r2SCAN shifted to the HSE06 gap gives tetragonal yttrium zirconium oxide Y$_2$Zr$_8$O$_{19}$ (P$\bar{4}$m2) a n(0) of 2.15, an ε$_∞$ of 4.61, a refractive index at 589 nm of 2.19, a long-wavelength birefringence of 0.047, a birefringence at a wavelength of 589 nm of 0.052 and an Abbe number (ν$_d$) of 36. As measured, Zr0.8Y0.2O1.9 (alloy, Fm-3m) has a refractive index of 1.93 (film, visible range, approximate, packing density about 0.90, transmittance and reflectance fit).
r2SCAN shifted to the HSE06 gap gives CsH3As4O12 (P1) a n(0) of 1.67, an ε$_∞$ of 2.79, a refractive index at 589 nm of 1.69, a long-wavelength birefringence of 0.033, a birefringence at a wavelength of 589 nm of 0.032 and an Abbe number (ν$_d$) of 52.
r2SCAN shifted to the HSE06 gap gives K2Pd(NO3)4 (P21/c) a n(0) of 1.64, an ε$_∞$ of 2.70, a refractive index at 589 nm of 1.67, a long-wavelength birefringence of 0.173, a birefringence at a wavelength of 589 nm of 0.194 and an Abbe number (ν$_d$) of 29.
r2SCAN+rVV10 shifted to the HSE06 gap predicts that TlPb2LaS4 (P2/m) has a n(0) of 3.10, an ε$_∞$ of 9.63, a refractive index at 589 nm of 3.54, a long-wavelength birefringence of 0.064, a birefringence at a wavelength of 589 nm of 0.117 and a threshold energy for direct absorption of 1 per micrometer of 1.51 eV.
r2SCAN+U shifted to the HSE06 gap predicts that β2-UNa$_2$F$_6$ has a n(0) of 1.53, an ε$_∞$ of 2.35, a refractive index at 589 nm of 1.54, a long-wavelength birefringence of 0.012, a birefringence at a wavelength of 589 nm of 0.014 and an Abbe number (ν$_d$) of 66.
r2SCAN+U shifted to the HSE06 gap predicts that Li4CrReO6 (C2) has a n(0) of 2.16, an ε$_∞$ of 4.68, a refractive index at 589 nm of 1.73, a long-wavelength birefringence of 0.226, a birefringence at a wavelength of 589 nm of 1.131 and a threshold energy for direct absorption of 1 per micrometer of 1.78 eV.
r2SCAN shifted to the HSE06 gap predicts that KSr2TaO5 (Immm) has a n(0) of 1.88, an ε$_∞$ of 3.52, a refractive index at 589 nm of 1.91, a long-wavelength birefringence of 0.064, a birefringence at a wavelength of 589 nm of 0.068 and an Abbe number (ν$_d$) of 34.
r2SCAN+rVV10 shifted to the HSE06 gap predicts that Rb6MnS4 (P63mc) has a n(0) of 1.88, an ε$_∞$ of 3.55, a refractive index at 589 nm of 1.98, a long-wavelength birefringence of 0.010, a birefringence at a wavelength of 589 nm of 0.026 and a threshold energy for direct absorption of 1 per micrometer of 2.57 eV.